First-principles data

formula, space group, functional, volume per atom [Å³/atom]
TlAsF6, R-3, HSE06 hybrid DFT, 16.5
Ba4AuPTeS, #6, HSE06 hybrid DFT, 37.5